Calculated properties

Task: estimate the hybrid DFT (HSE06) result for Ca2Cu3O5 [Cmmm].
Answer: calculated band gap 0.00 eV

Q: What does DFT-PBEsol give for Zr2TiGaC [#63]?
A: The calculated band gap is 0.00 eV.

Task: estimate the hybrid DFT (HSE06) result for Sr2Ca2SnPb3Te8 [#12].
Answer: calculated band gap 1.86 eV

Task: estimate the hybrid DFT (HSE06) result for Ca6SeS5 [#12].
Answer: calculated band gap 3.33 eV

Task: estimate the DFT (r2SCAN) result for the (010) surface of CuHgSI [Pna21] (8.3 Å film).
Answer: calculated band gap 1.26 eV

Q: What does HISS give for the tetragonal scheelite lutetium niobate(0 0 1) surface (10.7 Å thick film)?
A: The calculated band gap is 6.11 eV.

Q: What does PBEsol+SOC give for NaCl-type erbium monosulfide (remark: not the ground state)?
A: The calculated band gap is 0.00 eV.

Task: estimate the HISS result for the (100) surface of Hg2ZnS3 [Cmc21] (12.1 Å film).
Answer: calculated band gap 2.35 eV

Task: estimate the HISS result for the (010) surface of NbW2Mo3 [Cmmm] (19.0 Å film).
Answer: calculated band gap 0.00 eV

Q: What does hybrid DFT (HSE06) give for the La2SbTe3(1 0 0) surface [#129] (6.6 Å thick film)?
A: The calculated band gap is 0.00 eV.

Q: What does hybrid DFT (HSE06) give for Fe2Ni3Al3 [#38]?
A: The calculated band gap is 0.00 eV.

Q: What does DFT-PBEsol give for the SrZn(0 0 1) surface [#62] (15.5 Å thick film)?
A: The calculated band gap is 0.00 eV.